{"compound": "m-ZrO2", "system": "niobium–vacancy complex (NbZr–VO), charge +1, on the O site with 3 Zr at 2.05 to 2.16 Å, atom: Zr with 6 O at 2.03 to 2.27 Å, 2.1 Å from the defect", "method": "PBEsol ΔSCF on r2SCAN geometries", "remark": "such values missed their lab check, which had only other elements", "Zr 3d core-level binding energy shift from the defect-free crystal [eV]": -0.47}